At the r2SCAN level, Pd substituting for Pt in BaPt2Zn4 (P42/mnm) (1 in 8) shows a density of states within about 0.4 eV of the Fermi level of 0.278 states/eV per atom.
According to r2SCAN+D3(BJ), Sr2MgPt2Sn3 (Cm) has a density of states within about 0.4 eV of the Fermi level of 0.353 states/eV per atom.
According to r2SCAN+SOC, K_{Sr} (site 2 of 2) in rhombohedral BaSr₂Cu (No. 160) (1/14 substitution) has a density of states within about 0.4 eV of the Fermi level of 0.998 states/eV per atom.
At the r2SCAN level, Pd_{Al} (next to 8 Al and 4 Ti) in tetragonal TiAl₂ (No. 141) (1/16 substitution) shows a density of states within about 0.4 eV of the Fermi level of 0.442 states/eV per atom.
According to rev-vdW-DF2, V_{Cu} (q = 0) in tetragonal CaCuBN (No. 129) (32 atoms/cell) has a density of states within about 0.4 eV of the Fermi level of 0.276 states/eV per atom.
According to PBEsol, monoclinic RhNiPt₃ (No. 8) (remark: doubtful: the average over energy may be far from the value at the Fermi level itself, and can even change the other way) has a density of states within about 0.4 eV of the Fermi level of 1.583 states/eV per atom.
According to HSE12, Y3Si4 (Cmcm) has a density of states within about 0.4 eV of the Fermi level of 0.250 states/eV per atom.
At the PBEsol+SOC level, Ta substituting for Y in ThSi2-type YSi2 (I41/amd) (25% Ta) shows a density of states within about 0.4 eV of the Fermi level of 0.374 states/eV per atom.
According to r2SCAN+SOC, monoclinic ZrTiSe₄ (No. 10) has a density of states within about 0.4 eV of the Fermi level of 0.210 states/eV per atom.
According to mBEEF, trigonal PtNi₃Si₅ (No. 156) has a density of states within about 0.4 eV of the Fermi level of 0.283 states/eV per atom.
According to rMS-RPBEl, K substituting for Sr (12-fold site) in Sr2Mg5Si3 (Cmm2) (1 in 6) has a density of states within about 0.4 eV of the Fermi level of 0.268 states/eV per atom.
At the PBEsol level, monoclinic Zr₅Ru₆Al (No. 12) shows a density of states within about 0.4 eV of the Fermi level of 0.300 states/eV per atom.
At the r2SCAN+D3(BJ) level, Al_{C} (q = 0) in monoclinic Ti₈AlC₄ (No. 12) (26 atoms/cell) shows a density of states within about 0.4 eV of the Fermi level of 0.641 states/eV per atom.
According to HSE06, CdPtRh2O6 (Cmmm) has a density of states within about 0.4 eV of the Fermi level of 0.380 states/eV per atom.
At the r2SCAN level, Cu substituting for Ir in RuIrNi2Al4 (R-3m) (1 in 4) shows a density of states within about 0.4 eV of the Fermi level of 0.429 states/eV per atom.
According to r2SCAN, tetragonal CaAg₂GeSi (No. 107) has a density of states within about 0.4 eV of the Fermi level of 0.297 states/eV per atom.
At the PBEsol level, orthorhombic Ba₃Ir₄Ge₁₆ (No. 69) shows a density of states within about 0.4 eV of the Fermi level of 0.440 states/eV per atom.
At the HSE06 level, Ga substituting for Au (next to 8 Au and 6 Mg) in Mg2Au4Sn (C2/m) (1 in 24) shows a density of states within about 0.4 eV of the Fermi level of 0.226 states/eV per atom.
According to r2SCAN, a neutral Si vacancy (site 3 of 3) in ZrCoSi3 (Cmmm) (50-atom cell) has a density of states within about 0.4 eV of the Fermi level of 0.358 states/eV per atom.
According to r2SCAN, a neutral Hf-on-Ti antisite in Hf2Ti2Al3 (Cmmm) (28-atom cell) has a density of states within about 0.4 eV of the Fermi level of 0.521 states/eV per atom.
At the r2SCAN+rVV10 level, D022 VPt₃ (No. 139) shows a density of states within about 0.4 eV of the Fermi level of 0.835 states/eV per atom, a spin polarisation near the Fermi level of 35.30 % and a largest spin moment on one atom of 1.255 μB. As measured, VPt3 (phase not stated) has an ordered moment of 1 μB (for V, 1.7 K, atomically ordered).
According to vdW-DF3-opt1, Hf_{V} (site 1 of 4) in trigonal ZrTi₃V₈ (No. 156) (1/24 substitution) has a density of states within about 0.4 eV of the Fermi level of 1.726 states/eV per atom.
At the HSE06 level, Pb_{Ge} (site 2 of 3) in monoclinic LaYRh₂Ge₄ (No. 12) (1/16 substitution) shows a density of states within about 0.4 eV of the Fermi level of 0.294 states/eV per atom.
According to r2SCAN, As substituting for P in Y8ZnP3Te4 (R-3m) (1 in 6) has a density of states within about 0.4 eV of the Fermi level of 0.400 states/eV per atom.